Relaxed structures from a DFT study of one Kr atom in amorphous GeS2

They can include metastable forms, forms that only their symmetry keeps from distorting, and reference structures, such as a clean host or a free molecule. Many lattices were held, and may come from another functional. Learned potentials proposed many of the starting structures, and made any amorphous part.

A cell of the film with one added Kr (34 Ge, 1 Kr and 68 S atoms), relaxed in r2SCAN+rVV10:
103
Lattice="13.929 0.1517 0.3745 0.147 13.489 0.2666 0.3714 0.2651 14.7419" pbc="T T T"
S 8.296 0.479 0.321
Ge 8.781 6.259 0.558
Ge 6.315 1.254 0.734
S 11.988 2.158 0.937
S 3.122 2.789 1.025
S 1.402 10.826 0.975
S 10.064 7.787 1.573
S 4.713 5.752 1.787
Ge 2.691 6.685 1.876
S 13.19 8.382 2.181
S 8.364 4.961 2.336
S 0.991 0.861 2.616
Ge 0.932 9.435 2.642
Ge 12.721 1.117 2.772
S 1.293 5.187 2.752
S 11.81 12.649 2.8
S 5.918 1.753 2.884
S 11.873 5.038 2.898
S 6.922 8.618 3.117
Ge 10.011 6.221 3.158
S 2.81 8.4 3.294
Ge 13.391 6.548 3.415
S 4.66 11.587 4.018
S 7.949 12.247 3.97
S 10.724 9.82 4.236
S 5.951 7.239 4.308
Ge 6.624 10.493 4.29
Ge 6.025 13.348 4.281
S 3.078 2.955 4.535
S 0.433 10.626 4.48
Ge 12.244 11.399 4.585
Ge 1.225 1.749 4.651
S 11.908 1.888 4.735
S 9.62 6.776 5.277
S 13.355 3.166 5.426
S 13.314 7.204 5.548
Ge 11.323 8.184 5.599
S 5.637 0.753 6.07
S 5.45 4.581 6.18
S 1.76 13.458 6.189
S 7.2 9.884 6.347
Ge 6.19 7.941 6.449
S 11.639 12.449 6.488
Ge 3.408 3.752 6.586
Ge 3.585 0.401 6.892
S 1.925 5.393 6.912
S 4.099 8.468 7.093
S 9.719 4.097 7.81
S 11.244 8.692 7.766
S 3.781 11.794 7.936
S 7.439 6.84 7.958
Ge 11.695 10.845 8.018
S 3.264 2.2 8.201
Ge 6.106 5.089 8.25
Ge 3.104 6.828 8.18
S 8.692 0.592 8.857
S 13.869 10.891 8.856
Kr 6.889 11.529 9.09
S 12.168 0.851 9.287
Ge 8.701 2.752 9.269
S 12.82 4.634 9.345
S 1.5 7.893 9.346
S 6.567 3.321 9.507
S 4.404 5.66 9.548
Ge 13.885 12.888 9.63
Ge 10.658 4.775 9.725
S 10.411 11.09 9.786
Ge 3.123 11.687 10.032
S 9.904 6.745 10.414
Ge 10.469 13.231 10.419
S 1.759 4.568 10.494
S 1.611 13.339 10.478
Ge 2.59 9.36 10.64
S 4.605 8.569 11.035
S 9.889 3.17 11.088
Ge 13.552 4.668 11.459
S 4.593 12.27 11.619
S 7.564 9.954 11.767
S 3.771 2.193 12.134
Ge 5.407 10.258 12.237
S 12.918 2.676 12.302
Ge 2.731 4.141 12.426
S 13.098 6.649 12.384
Ge 10.875 6.822 12.431
S 1.388 9.903 12.463
S 10.547 13.286 12.574
S 4.355 5.548 12.965
S 10.674 8.93 13.086
Ge 8.252 12.873 13.441
Ge 8.534 9.353 13.684
S 10.184 5.227 13.829
S 1.137 4.37 13.99
S 1.39 0.575 14.098
Ge 3.464 1.468 14.206
Ge 14.046 2.563 14.227
Ge 2.678 9.626 14.279
S 7.421 7.525 14.354
S 4.883 10.037 14.386
S 6.828 3.527 14.467
S 2.219 7.497 14.637
Ge 4.896 4.515 14.877
S 8.656 11.07 15.002
S 5.246 13.547 14.986

A cell of the film with one added Kr (34 Ge, 1 Kr and 68 S atoms), relaxed in r2SCAN+rVV10:
103
Lattice="13.929 0.1517 0.3745 0.147 13.489 0.2666 0.3714 0.2651 14.7419" pbc="T T T"
S 8.413 0.708 0.469
Ge 8.705 6.298 0.518
Ge 6.381 1.412 0.745
S 12.038 2.116 0.941
S 1.043 10.847 0.93
S 3.106 2.827 0.998
S 10.109 7.735 1.491
S 4.632 5.869 1.732
Ge 2.587 6.758 1.819
S 13.077 8.329 2.214
S 8.305 4.999 2.299
Ge 0.769 9.463 2.645
S 0.993 0.665 2.656
Ge 12.732 1.047 2.775
S 1.292 5.219 2.775
S 11.723 12.638 2.804
S 5.921 1.91 2.876
S 11.859 4.965 2.935
Ge 10.013 6.193 3.1
S 6.973 8.76 3.057
S 2.722 8.513 3.193
Ge 13.35 6.508 3.446
S 4.711 11.749 3.95
S 8.006 12.374 3.949
S 5.882 7.434 4.193
S 10.635 9.811 4.241
Ge 6.654 10.629 4.233
Ge 6.09 13.491 4.245
S 2.988 2.914 4.488
S 0.298 10.621 4.512
Ge 12.115 11.412 4.612
Ge 1.283 1.522 4.693
S 11.907 1.796 4.737
S 9.607 6.76 5.215
S 13.411 2.929 5.537
S 13.277 7.195 5.566
Ge 11.29 8.18 5.587
S 5.786 0.904 6.036
S 5.322 4.619 6.04
S 2.085 13.241 6.167
S 7.141 10.003 6.31
Ge 6.226 7.984 6.361
Ge 3.306 3.796 6.497
S 11.5 12.438 6.53
Ge 3.79 0.472 6.934
S 1.9 5.486 6.912
S 4.187 8.527 7.145
S 7.514 6.604 7.636
S 9.702 3.821 7.78
S 11.213 8.691 7.761
Ge 11.722 10.827 8.036
S 3.184 2.283 8.128
Ge 6.071 4.994 8.093
Ge 3.169 6.861 8.173
S 4.545 12.127 8.293
S 13.974 10.938 8.678
S 8.577 0.314 9.07
Ge 8.606 2.53 9.245
S 12.157 0.844 9.295
S 6.468 3.14 9.287
S 12.753 4.519 9.334
Kr 7.804 9.419 9.255
S 1.584 7.931 9.369
S 4.501 5.693 9.51
Ge 13.892 12.887 9.562
Ge 10.583 4.598 9.691
S 10.726 11.029 9.996
Ge 3.22 11.781 10.039
S 9.817 6.596 10.296
S 1.647 13.415 10.324
S 1.714 4.615 10.463
Ge 10.533 13.18 10.536
Ge 2.64 9.44 10.636
S 9.765 3.035 11.074
S 4.635 8.683 11.184
Ge 13.504 4.645 11.439
S 4.439 12.357 11.829
S 3.791 2.276 12.092
S 7.429 10.477 12.15
S 12.925 2.643 12.296
S 12.971 6.616 12.349
Ge 10.738 6.789 12.335
Ge 2.697 4.194 12.39
S 1.323 9.994 12.381
Ge 5.259 10.387 12.49
S 10.708 13.232 12.687
S 10.579 8.925 12.948
S 4.277 5.638 12.955
Ge 8.425 13 13.641
S 9.971 5.231 13.732
Ge 8.563 9.511 13.826
S 1.104 4.386 13.959
S 1.471 0.591 14.064
Ge 3.529 1.525 14.163
Ge 14.078 2.545 14.211
Ge 2.454 9.679 14.294
S 6.795 3.667 14.43
S 7.37 7.707 14.399
S 2.05 7.529 14.593
S 4.641 10.087 14.592
Ge 4.837 4.599 14.855
S 5.362 13.661 14.953
S 8.952 11.17 15.178

A cell of the film with one added Kr (34 Ge, 1 Kr and 68 S atoms), relaxed in r2SCAN+rVV10:
103
Lattice="13.929 0.1517 0.3745 0.147 13.489 0.2666 0.3714 0.2651 14.7419" pbc="T T T"
S 8.599 10.897 0.447
S 8.423 0.712 0.5
Ge 8.704 6.301 0.498
Ge 6.387 1.411 0.766
S 12.044 2.109 0.927
S 1.038 10.849 0.938
S 3.108 2.825 1.004
S 10.135 7.723 1.455
S 4.644 5.868 1.743
Ge 2.603 6.766 1.825
S 13.092 8.321 2.214
S 8.315 5.002 2.281
S 0.994 0.664 2.658
Ge 0.774 9.463 2.652
Ge 12.735 1.044 2.764
S 1.314 5.226 2.785
S 11.735 12.631 2.789
S 5.912 1.905 2.896
S 11.879 4.958 2.923
Ge 10.033 6.188 3.071
S 7.024 8.788 3.064
S 2.734 8.525 3.195
Ge 13.364 6.501 3.448
S 4.753 11.731 3.994
S 8.041 12.403 4.002
S 5.897 7.474 4.177
S 10.643 9.811 4.221
Ge 6.713 10.639 4.272
Ge 6.106 13.494 4.28
S 2.974 2.912 4.502
S 0.299 10.616 4.518
Ge 12.119 11.412 4.603
Ge 1.272 1.517 4.698
S 11.896 1.791 4.721
S 9.619 6.753 5.182
S 13.396 2.92 5.535
S 13.279 7.194 5.566
Ge 11.291 8.18 5.57
S 5.307 4.612 6.045
S 5.777 0.919 6.062
S 2.079 13.237 6.171
S 7.2 9.984 6.343
Ge 6.259 7.975 6.354
Ge 3.291 3.8 6.509
S 11.507 12.444 6.516
Ge 3.776 0.478 6.944
S 1.9 5.503 6.927
S 4.219 8.532 7.137
S 7.551 6.542 7.567
S 11.179 8.686 7.742
S 9.704 3.797 7.778
Ge 11.669 10.826 8.023
S 3.163 2.286 8.14
Ge 6.068 4.993 8.092
Ge 3.184 6.882 8.172
S 4.527 12.126 8.298
S 13.903 10.907 8.735
S 8.529 0.327 9.084
S 12.115 0.818 9.293
Ge 8.589 2.538 9.257
S 6.457 3.157 9.309
S 12.768 4.498 9.327
Kr 7.668 9.261 9.337
S 1.596 7.948 9.367
S 4.522 5.729 9.516
Ge 13.859 12.873 9.577
Ge 10.596 4.579 9.681
S 10.572 11.017 9.924
Ge 3.208 11.789 10.048
S 9.834 6.584 10.265
S 1.623 13.416 10.32
S 1.728 4.631 10.469
Ge 10.483 13.161 10.529
Ge 2.636 9.451 10.654
S 9.77 3.032 11.076
S 4.623 8.692 11.221
Ge 13.514 4.637 11.433
S 4.429 12.377 11.833
S 3.796 2.277 12.095
S 7.426 10.528 12.169
S 12.949 2.628 12.283
Ge 10.731 6.784 12.313
Ge 2.707 4.196 12.396
S 12.965 6.601 12.352
S 1.318 10.003 12.398
Ge 5.254 10.412 12.503
S 10.698 13.211 12.676
S 10.57 8.925 12.916
S 4.289 5.635 12.966
S 9.934 5.231 13.696
Ge 8.432 13.004 13.673
Ge 8.566 9.519 13.82
S 1.107 4.382 13.96
S 1.485 0.585 14.068
Ge 3.54 1.525 14.168
Ge 14.09 2.537 14.205
Ge 2.459 9.687 14.305
S 6.8 3.663 14.447
S 7.364 7.725 14.405
S 2.072 7.533 14.596
S 4.642 10.115 14.607
Ge 4.842 4.597 14.868
S 5.373 13.662 14.961

A cell of the film with one added Kr (34 Ge, 1 Kr and 68 S atoms), relaxed in r2SCAN+rVV10:
103
Lattice="13.929 0.1517 0.3745 0.147 13.489 0.2666 0.3714 0.2651 14.7419" pbc="T T T"
S 8.293 0.561 0.28
Ge 8.761 6.37 0.505
Ge 6.316 1.335 0.695
S 1.313 10.894 0.926
S 11.978 2.138 0.959
S 3.089 2.813 1.037
S 10.137 7.812 1.514
S 4.694 5.843 1.746
Ge 2.672 6.78 1.812
S 13.158 8.435 2.166
S 8.356 5.038 2.264
S 1.01 0.74 2.621
Ge 0.908 9.495 2.605
S 1.316 5.265 2.72
Ge 12.744 1.083 2.772
S 5.998 1.902 2.839
S 11.795 12.644 2.782
S 11.903 5.042 2.875
Ge 10.042 6.237 3.095
S 2.823 8.506 3.211
Ge 13.393 6.588 3.377
S 7.256 8.924 3.355
S 4.902 11.764 4.131
S 10.689 9.851 4.229
S 8.18 12.514 4.246
Ge 6.203 13.571 4.344
S 3.056 3.002 4.446
S 6.024 7.615 4.353
S 0.415 10.651 4.465
Ge 1.33 1.625 4.644
Ge 6.872 10.753 4.567
Ge 12.225 11.412 4.576
S 11.948 1.843 4.744
S 9.635 6.764 5.224
S 13.449 3.022 5.484
S 13.312 7.245 5.505
Ge 11.312 8.196 5.556
S 5.355 4.796 6.037
S 5.794 1.079 6.072
S 2.115 13.331 6.098
Ge 3.345 3.896 6.457
S 11.665 12.467 6.487
Ge 6.211 8.139 6.553
S 7.215 10.103 6.687
S 1.868 5.539 6.807
Ge 3.786 0.571 6.905
S 4.084 8.611 7.129
S 9.687 3.967 7.731
S 11.269 8.68 7.725
S 7.433 6.863 7.948
Ge 11.626 10.843 7.997
S 3.167 2.381 8.087
Ge 6.036 5.142 8.125
Ge 3.065 6.917 8.118
S 4.504 12.192 8.224
S 8.465 0.489 8.915
S 13.752 10.881 8.974
Ge 8.567 2.686 9.185
S 6.416 3.214 9.185
S 12.028 0.812 9.267
S 12.804 4.438 9.308
S 1.467 7.942 9.327
S 4.344 5.698 9.454
Ge 10.639 4.67 9.633
S 10.188 11.052 9.643
Ge 13.782 12.898 9.676
Ge 3.176 11.809 9.963
S 10.137 6.754 10.202
S 1.617 13.471 10.287
Ge 10.325 13.162 10.381
S 1.714 4.56 10.473
Ge 2.563 9.46 10.558
S 9.712 3.176 11.024
S 4.556 8.643 10.995
Ge 13.505 4.608 11.423
Kr 7.14 5.926 11.509
S 7.487 10.082 11.687
S 4.477 12.317 11.722
S 3.766 2.237 12.134
Ge 5.342 10.317 12.233
S 12.867 2.632 12.292
Ge 10.861 6.832 12.318
Ge 2.654 4.143 12.421
S 13.077 6.585 12.377
S 1.363 10.021 12.382
S 10.521 13.211 12.522
S 10.639 8.954 12.936
S 4.175 5.618 13.016
Ge 8.235 12.954 13.4
Ge 8.525 9.457 13.588
S 10.022 5.302 13.705
S 1.071 4.348 13.991
S 1.387 0.585 14.066
Ge 3.451 1.502 14.203
Ge 14.002 2.542 14.215
Ge 2.613 9.707 14.229
S 6.759 3.6 14.4
S 4.83 10.046 14.381
S 7.376 7.755 14.501
S 2.134 7.586 14.597
Ge 4.828 4.565 14.875
S 8.713 11.16 14.913
S 5.241 13.601 15.009

A cell of the film with one added Kr (34 Ge, 1 Kr and 68 S atoms), relaxed in r2SCAN+rVV10:
103
Lattice="13.929 0.1517 0.3745 0.147 13.489 0.2666 0.3714 0.2651 14.7419" pbc="T T T"
S 8.44 0.687 0.545
Ge 8.704 6.306 0.468
Ge 6.406 1.393 0.791
S 12.045 2.098 0.908
S 1.031 10.845 0.935
S 3.119 2.815 1.014
S 10.162 7.71 1.411
S 4.665 5.863 1.748
Ge 2.625 6.766 1.819
S 8.332 5 2.249
S 13.108 8.308 2.2
Ge 0.781 9.456 2.647
S 0.981 0.665 2.666
Ge 12.724 1.045 2.758
S 1.34 5.224 2.782
S 11.736 12.627 2.772
S 5.913 1.889 2.917
S 11.907 4.946 2.889
Ge 10.06 6.176 3.027
S 7.098 8.817 3.088
S 2.747 8.528 3.186
Ge 13.384 6.49 3.433
S 4.815 11.71 4.052
S 8.096 12.427 4.085
S 5.924 7.516 4.166
S 10.654 9.801 4.19
Ge 6.789 10.646 4.333
Ge 6.142 13.493 4.323
S 2.954 2.905 4.52
S 0.298 10.608 4.512
Ge 12.121 11.406 4.585
Ge 1.252 1.508 4.71
S 11.873 1.79 4.712
S 9.641 6.734 5.14
S 13.371 2.907 5.544
Ge 11.299 8.169 5.54
S 13.289 7.185 5.551
S 5.776 0.936 6.092
S 5.295 4.599 6.051
S 2.074 13.229 6.179
Ge 6.298 7.956 6.354
S 7.273 9.949 6.395
Ge 3.282 3.793 6.526
S 11.501 12.433 6.497
Ge 3.771 0.475 6.955
S 1.909 5.506 6.951
S 4.258 8.52 7.137
S 7.591 6.478 7.507
S 11.163 8.669 7.711
S 9.728 3.763 7.765
Ge 11.642 10.81 8
Ge 6.081 4.978 8.088
S 3.154 2.279 8.157
Ge 3.212 6.882 8.18
S 4.519 12.117 8.299
S 13.866 10.879 8.744
S 8.511 0.318 9.083
S 12.095 0.793 9.268
Ge 8.6 2.525 9.252
S 6.47 3.152 9.314
S 12.803 4.472 9.316
S 1.614 7.949 9.36
Kr 7.619 9.103 9.416
S 4.559 5.742 9.524
Ge 13.84 12.853 9.566
Ge 10.63 4.55 9.661
S 10.497 10.996 9.869
Ge 3.198 11.787 10.048
S 9.865 6.558 10.223
S 1.6 13.401 10.313
S 1.752 4.642 10.48
Ge 10.468 13.133 10.51
Ge 2.632 9.452 10.662
S 9.798 3.012 11.063
S 4.611 8.693 11.249
Ge 13.535 4.627 11.427
S 4.414 12.387 11.832
S 3.8 2.266 12.102
S 7.417 10.577 12.17
S 12.984 2.611 12.269
Ge 10.732 6.775 12.28
Ge 2.722 4.191 12.407
S 12.965 6.583 12.352
S 1.307 9.999 12.401
Ge 5.249 10.429 12.507
S 10.71 13.173 12.654
S 10.564 8.92 12.869
S 4.312 5.621 12.978
S 9.895 5.231 13.649
Ge 8.45 13.012 13.683
Ge 8.571 9.528 13.794
S 1.118 4.377 13.967
S 1.498 0.577 14.082
Ge 3.554 1.514 14.178
Ge 14.107 2.53 14.204
Ge 2.459 9.689 14.303
S 7.361 7.749 14.402
S 6.816 3.642 14.465
S 2.097 7.53 14.587
S 4.637 10.139 14.612
Ge 4.859 4.581 14.881
S 5.388 13.651 14.972
S 9.001 11.159 15.172

A cell of the film with one added Kr (34 Ge, 1 Kr and 68 S atoms), relaxed in r2SCAN+rVV10:
103
Lattice="13.929 0.1517 0.3745 0.147 13.489 0.2666 0.3714 0.2651 14.7419" pbc="T T T"
S 8.439 0.697 0.521
Ge 8.701 6.297 0.486
Ge 6.405 1.402 0.776
S 12.058 2.094 0.921
S 1.021 10.833 0.932
S 3.118 2.815 1.008
S 10.146 7.707 1.437
S 4.65 5.863 1.743
Ge 2.606 6.754 1.819
S 13.092 8.302 2.212
S 8.319 4.994 2.268
Ge 0.771 9.448 2.649
S 1.005 0.647 2.662
Ge 12.747 1.032 2.761
S 1.322 5.211 2.784
S 11.742 12.622 2.782
S 5.928 1.905 2.903
S 11.886 4.94 2.911
Ge 10.043 6.173 3.054
S 7.068 8.803 3.076
S 2.735 8.515 3.187
Ge 13.369 6.482 3.444
S 4.796 11.732 4.007
S 8.083 12.417 4.039
S 5.907 7.505 4.172
S 10.646 9.8 4.208
Ge 6.758 10.649 4.293
Ge 6.14 13.5 4.297
S 2.981 2.901 4.506
S 0.298 10.601 4.516
Ge 12.12 11.402 4.596
Ge 1.284 1.5 4.703
S 11.905 1.776 4.719
S 9.626 6.739 5.165
S 13.404 2.899 5.542
S 13.279 7.177 5.562
Ge 11.293 8.168 5.557
S 5.316 4.604 6.043
S 5.798 0.922 6.079
S 2.102 13.223 6.175
Ge 6.274 7.978 6.354
S 7.232 9.979 6.363
Ge 3.303 3.79 6.513
S 11.502 12.432 6.508
S 1.913 5.494 6.927
Ge 3.795 0.471 6.954
S 4.233 8.527 7.136
S 7.566 6.534 7.554
S 11.175 8.673 7.729
S 9.725 3.788 7.76
Ge 11.664 10.813 8.013
S 3.176 2.279 8.147
Ge 6.082 4.989 8.086
Ge 3.197 6.874 8.169
S 4.546 12.124 8.316
S 13.898 10.893 8.729
S 8.536 0.322 9.07
Ge 8.609 2.532 9.242
S 12.119 0.807 9.278
S 6.48 3.162 9.31
S 12.791 4.493 9.319
S 1.603 7.939 9.357
Kr 7.66 9.232 9.363
S 4.538 5.726 9.513
Ge 13.857 12.859 9.571
Ge 10.618 4.571 9.662
S 10.563 11.007 9.91
Ge 3.206 11.779 10.05
S 9.845 6.572 10.243
S 1.619 13.403 10.315
S 1.741 4.632 10.474
Ge 10.488 13.151 10.517
Ge 2.633 9.441 10.653
S 9.798 3.021 11.057
S 4.617 8.682 11.228
Ge 13.525 4.628 11.431
S 4.405 12.362 11.852
S 3.805 2.267 12.097
S 7.414 10.543 12.179
S 12.968 2.614 12.275
Ge 10.726 6.773 12.298
Ge 2.718 4.188 12.4
S 12.96 6.585 12.356
S 1.306 9.985 12.392
Ge 5.245 10.402 12.511
S 10.709 13.199 12.663
S 10.564 8.914 12.895
S 4.301 5.626 12.971
S 9.908 5.224 13.673
Ge 8.445 13.005 13.677
Ge 8.567 9.519 13.811
S 1.116 4.371 13.961
S 1.5 0.573 14.071
Ge 3.554 1.515 14.171
Ge 14.105 2.524 14.201
Ge 2.446 9.673 14.301
S 6.81 3.651 14.449
S 7.361 7.732 14.409
S 2.069 7.517 14.592
S 4.628 10.103 14.613
Ge 4.852 4.586 14.872
S 5.388 13.654 14.97
S 8.999 11.158 15.178

A cell of the film with one added Kr (34 Ge, 1 Kr and 68 S atoms), relaxed in r2SCAN+rVV10:
103
Lattice="14.9965 0.2922 0.1177 0.3114 13.8391 -0.1146 0.1406 -0.1104 13.7035" pbc="T T T"
Ge 11.651 5.342 0.343
S 12.086 0.457 0.376
S 3.33 3.664 0.414
Kr 8.503 12.382 0.374
Ge 1.716 1.672 0.522
S 12.542 10.539 0.64
S 1.541 10.049 0.68
S 6.2 5.604 0.779
S 8.729 1.999 1.052
S 3.179 13.876 1.15
S 9.644 5.646 1.22
Ge 14.949 4.881 1.444
Ge 12.528 12.533 1.593
Ge 10.599 1.101 1.904
S 15.035 2.687 1.883
Ge 4.834 4.342 1.999
S 13.001 5.636 2.118
S 4.872 8.885 2.118
Ge 9.382 3.729 2.295
Ge 5.968 7 2.543
S 14.549 12.633 2.544
S 1.48 5.624 2.585
S 5.232 2.275 2.7
S 8.28 9.363 2.825
S 5.835 12.255 2.79
S 14.279 8.832 2.916
S 10.835 13.027 2.952
S 11.208 2.819 3.183
Ge 6.243 10.155 3.336
S 4.594 5.69 3.743
S 7.859 7.528 3.652
S 7.995 4.378 3.896
Ge 14.37 10.861 3.886
Ge 0.361 6.987 3.972
Ge 6.701 2.631 4.343
S 7.799 0.709 4.525
Ge 6.476 13.064 4.776
S 12.424 11.091 4.922
S 1.115 11.052 5.011
S 12.138 7.219 5.174
S 2.044 7.587 5.303
S 13.889 6.262 5.499
S 5.986 10.019 5.566
S 4.595 13.735 5.761
S 7.457 11.413 5.917
Ge 12.396 9.241 6.157
S 1.296 1.309 6.289
S 5.871 3.335 6.295
Ge 1.07 9.29 6.35
S 9.438 2.957 6.547
S 12.832 2.463 6.63
S 10.378 9.749 6.976
S 2.767 4.52 7.233
S 9.337 6.204 7.51
Ge 7.503 2.575 7.614
S 14.144 9.187 7.574
S 2.56 10.131 7.735
Ge 14.525 1.56 7.793
Ge 11.032 2.231 7.908
Ge 5.013 0.058 7.986
Ge 2.197 2.482 7.964
S 7.214 0.439 8.145
S 14.418 13.255 8.143
Ge 9.849 8.177 8.432
S 10.464 0.193 8.521
S 4.585 7.217 8.905
S 5.188 11.95 8.945
Ge 3.015 5.646 9.134
S 3.861 1.562 9.15
S 0.388 2.552 9.277
Ge 2.867 8.591 9.304
S 7.902 8.733 9.317
Ge 9.237 4.984 9.374
S 7.418 3.713 9.528
S 1.282 7.016 9.509
Ge 12.633 13.456 9.53
S 11.185 3.805 9.575
S 11.618 7.877 9.739
Ge 14.769 11.178 10.34
S 12.365 11.425 10.275
S 8.571 12.213 10.451
S 3.346 4.184 10.787
S 12.9 1.345 10.873
Ge 6.349 12.349 10.866
S 3.018 9.993 11.023
Ge 8.229 10.099 11.051
S 9.026 5.838 11.427
Ge 10.866 2.292 11.622
Ge 10.534 7.477 11.621
S 6.197 10.337 11.895
S 14.825 8.942 12.021
S 5.383 0.232 12.13
S 1.814 1.311 12.102
S 15.027 12.538 12.313
Ge 3.467 13.176 12.475
Ge 2.004 8.747 12.551
S 9.626 9.268 12.564
Ge 2.575 5.113 12.668
S 0.385 4.915 12.831
S 12.426 3.443 12.99
S 3.48 7.106 12.978
S 12.215 7.141 13.003
Ge 14.731 10.723 13.468

A cell of the film with one added Kr (34 Ge, 1 Kr and 68 S atoms), relaxed in r2SCAN+rVV10:
103
Lattice="14.9965 0.2922 0.1177 0.3114 13.8391 -0.1146 0.1406 -0.1104 13.7035" pbc="T T T"
S 11.97 0.357 0.241
S 3.35 3.683 0.424
Ge 11.654 5.241 0.358
S 12.55 10.421 0.453
Ge 1.766 1.679 0.571
S 1.549 10.029 0.622
S 6.225 5.593 0.783
S 8.566 1.932 0.935
S 9.646 5.519 1.227
S 3.232 13.883 1.195
Ge 12.366 12.391 1.408
Ge 14.957 4.868 1.454
Ge 10.397 0.919 1.72
S 0.083 2.391 1.806
Ge 4.847 4.359 2.018
S 4.996 8.919 2.08
Ge 9.317 3.581 2.244
S 12.977 5.516 2.153
Ge 6.027 7.006 2.538
S 14.311 12.634 2.496
S 1.471 5.675 2.559
S 10.485 12.739 2.554
S 6.096 12.275 2.732
S 5.191 2.286 2.751
S 14.219 8.857 2.849
S 8.405 9.313 2.879
S 11.08 2.536 3.102
Ge 6.378 10.161 3.316
S 4.611 5.738 3.738
S 7.915 7.483 3.676
S 8 4.338 3.859
Ge 0.321 7.04 3.917
Ge 14.241 10.868 3.854
Ge 6.689 2.631 4.37
S 7.864 0.76 4.569
Ge 6.589 13.062 4.773
S 1.008 11.097 4.947
S 12.306 11.072 4.91
S 12.099 7.253 5.168
S 2.006 7.645 5.247
S 13.86 6.298 5.431
S 6.063 10.043 5.539
S 4.691 13.681 5.771
S 7.551 11.412 5.926
Ge 12.348 9.256 6.199
S 1.312 1.321 6.253
S 5.86 3.344 6.312
Ge 1.051 9.347 6.308
S 9.438 3.06 6.595
S 12.848 2.553 6.708
S 10.352 9.786 7.066
S 2.698 4.51 7.241
Ge 7.5 2.628 7.643
S 14.143 9.219 7.564
S 9.363 6.304 7.652
S 2.6 10.176 7.654
Ge 14.549 1.529 7.772
Ge 11.016 2.251 7.934
Ge 5.112 0.041 8
Ge 2.235 2.435 7.96
S 14.395 13.219 8.032
S 7.295 0.483 8.181
S 10.472 0.174 8.435
Ge 9.781 8.292 8.594
Kr 13.731 5.619 8.812
S 4.654 7.216 8.82
S 5.344 11.971 9.038
S 3.951 1.575 9.114
Ge 3.055 5.671 9.106
Ge 2.973 8.641 9.229
S 0.488 2.335 9.34
Ge 12.637 13.441 9.444
S 7.295 3.809 9.526
Ge 9.161 5.017 9.459
S 1.378 7.105 9.473
S 7.846 8.893 9.477
S 11.036 3.732 9.684
S 11.512 8.12 9.95
S 12.395 11.426 10.226
Ge 14.805 11.21 10.271
S 12.894 1.341 10.78
S 3.336 4.198 10.766
S 8.68 12.294 10.762
S 3.111 10.013 10.976
Ge 6.431 12.466 10.998
Ge 8.226 10.171 11.282
S 8.955 5.864 11.51
Ge 10.859 2.163 11.673
Ge 10.46 7.498 11.78
S 14.882 8.932 11.921
S 6.204 10.508 12.114
S 5.403 0.378 12.17
S 1.844 1.315 12.151
S 15.052 12.539 12.267
Ge 2.052 8.758 12.472
Ge 3.538 13.214 12.516
Ge 2.581 5.119 12.661
S 0.389 4.9 12.836
S 9.477 9.196 12.834
S 3.507 7.107 12.939
S 12.446 3.377 12.963
S 12.201 7.071 13.058
Ge 14.758 10.697 13.379

A cell of the film with one added Kr (34 Ge, 1 Kr and 68 S atoms), relaxed in r2SCAN+rVV10:
103
Lattice="14.9965 0.2922 0.1177 0.3114 13.8391 -0.1146 0.1406 -0.1104 13.7035" pbc="T T T"
S 12.027 0.346 0.253
Ge 11.632 5.271 0.328
S 3.242 3.697 0.506
S 12.56 10.418 0.54
Ge 1.625 1.628 0.586
S 1.539 10.037 0.631
S 6.091 5.772 0.889
S 8.637 1.849 0.967
S 9.576 5.495 1.103
S 3.055 13.831 1.252
Ge 14.894 4.874 1.484
Ge 12.449 12.412 1.458
Ge 10.5 0.935 1.763
S 14.952 2.68 1.927
Ge 4.796 4.37 2.035
Ge 9.341 3.579 2.193
S 12.918 5.573 2.151
S 4.718 8.912 2.393
S 14.442 12.634 2.462
S 5.252 2.272 2.625
S 1.424 5.611 2.628
Ge 5.841 7.028 2.732
S 10.619 12.794 2.668
S 5.956 12.273 2.806
S 14.282 8.848 2.895
S 8.203 9.305 2.858
S 11.148 2.624 3.071
Ge 6.223 10.175 3.437
S 8.009 4.326 3.796
S 7.785 7.506 3.763
Ge 14.36 10.888 3.841
S 4.525 5.606 3.861
Ge 0.325 7.008 3.989
Ge 6.711 2.606 4.28
S 7.861 0.728 4.528
Ge 6.56 13.08 4.807
S 1.132 11.083 4.935
S 12.436 11.166 4.897
S 12.11 7.344 5.159
S 2.025 7.595 5.302
S 13.821 6.327 5.51
S 6.049 10.089 5.671
S 4.682 13.723 5.818
S 7.562 11.455 5.956
S 5.885 3.313 6.222
Ge 12.416 9.347 6.163
S 1.374 1.307 6.309
Ge 1.098 9.343 6.308
S 9.506 3.019 6.476
S 12.903 2.493 6.606
S 10.452 9.901 7.054
S 2.841 4.501 7.268
Ge 7.56 2.632 7.526
S 9.493 6.352 7.473
S 14.18 9.263 7.553
S 2.626 10.148 7.678
Ge 14.579 1.57 7.781
Ge 11.077 2.263 7.85
Ge 5.114 0.077 8.041
Ge 2.259 2.469 8
S 14.457 13.26 8.104
S 7.301 0.53 8.215
S 10.502 0.213 8.426
Ge 9.945 8.298 8.476
S 4.625 7.213 8.941
S 5.318 11.951 8.984
S 3.91 1.545 9.203
Ge 3.043 5.649 9.161
S 0.433 2.537 9.289
S 7.399 3.942 9.312
Ge 9.302 5.078 9.287
Ge 2.901 8.603 9.255
S 7.991 8.858 9.341
S 1.307 7.036 9.441
S 11.198 3.823 9.533
Ge 12.65 13.466 9.459
S 11.693 7.975 9.806
S 12.371 11.439 10.204
Ge 14.775 11.186 10.28
S 12.9 1.357 10.808
S 3.286 4.18 10.825
S 8.58 12.289 10.783
S 3.029 10.005 10.98
Ge 6.325 12.29 11.003
Ge 8.275 10.117 11.166
S 9.054 5.888 11.356
Ge 10.867 2.292 11.575
Ge 10.575 7.496 11.648
S 14.854 8.913 11.946
S 6.198 10.225 11.925
S 1.766 1.283 12.17
S 5.258 0.074 12.328
S 14.998 12.518 12.272
Kr 6.636 3.176 12.479
Ge 2.022 8.741 12.498
Ge 3.328 13.082 12.584
Ge 2.539 5.119 12.716
S 9.65 9.244 12.662
S 0.346 4.93 12.876
S 12.44 3.394 12.957
S 3.48 7.106 12.966
S 12.237 7.083 13.03
Ge 14.739 10.68 13.399
